Simulation summary

Formula & Symmetry & Case & Theory & Remark & Result \\
\hline
MgIr4 & - & (110) film, about 13 Å thick ({210} on the underlying cubic axes) & hybrid DFT (HSE06) & - & work function 5.12 eV \\
MgCN2 & P63/mmc & (11-20) surface, 6.5 Å film & SCAN+rVV10 & - & ionization energy 5.74 eV \\
InGa$_{3}$Al$_{4}$P$_{8}$ & R3m, rhombohedral & neutral phosphorus vacancy (site 8 of 8), 48-atom simulation cell & DFT (r2SCAN) & - & largest spin moment on one atom 0.123 μB \\
Pt$_{2}$Ag$_{3}$ & - & (110) film, slab thickness ca. 9 Å, Miller indices {210} in the underlying cubic lattice, Li substitution at the outermost Ag positions & DFT (r2SCAN) & - & work function 4.18 eV \\
Ti5MnPt6 & Immm & (001) surface, 5.9 Å film & BEEF-vdW & doubtful & density of states within about 0.2 eV of the Fermi level 1.026 states/eV per atom; spin polarisation near the Fermi level -7.79 %; largest spin moment on one atom 3.174 μB \\
Ga$_{3}$Al$_{2}$P$_{2}$As$_{3}$ & C2, monoclinic & tin replacing gallium (next to 3 As and 1 P), 1 out of 9 & DFT-LDA & doubtful: it includes the strain energy of another functional's geometry & substitution energy 1.55 eV \\
Al2PAs & R-3m & Sb substituting for As, 25% Sb & hybrid DFT (HSE06) & - & density of states within about 0.4 eV of the Fermi level 0.210 states/eV per atom \\
NbWMo$_{4}$ & Cmm2, orthorhombic & (1 0 0) facet, 6.3-Å-thick slab & DFT (PBEsol) & - & surface energy 3.64 J/m2 \\